r²SCAN run on MgCdZnO3 (P3m1), under biaxial strain of -1% in the (11-20) plane finished: calculated band gap = 1.7 eV
r²SCAN run on TlSe-type InGaSe2 (I4/mcm), -3% biaxial strain in the (100) plane finished: calculated band gap = 0.0 eV
HSE06@PBE run on AsSbSTe2 (R3m), P = 1 GPa (remark: doubtful: the step to a band edge, which was taken from another method's bands, may not hold here) finished: calculated band gap = 0.3 eV
GGA-PBEsol run on Li2MnV3O8 (R3m) finished: calculated band gap = 0.2 eV
DFT-LDA run on AlN (P-6m2) (remark: doubtful: the gap is so narrow that the bands may be crossed or inverted) finished: calculated band gap = 0.1 eV; vs expt.: AlN (adamantine, P63mc): band gap 6.2 eV (300 K)
PBE+D3(BJ) run on ordered WS0.5Se1.5 (P-3m1) finished: calculated band gap = 0.6 eV
GGA-PBE run on boron nitride, 2D sheet finished: calculated band gap = 4.6 eV
r²SCAN run on ordered AlW0.5Mo0.5 (C2/m), under biaxial strain of +1% in the (001) plane finished: calculated band gap = 0.0 eV